First-principles data

formula; symmetry; method; result
CuIrLaSi2; No. 119; r2SCAN; formation energy -0.78 eV per atom
Sn3Ru2Ti3; No. 189; r2SCAN; "permittivity at 633 nm (ε1) 5.5; permittivity at 633 nm (ε2) 30"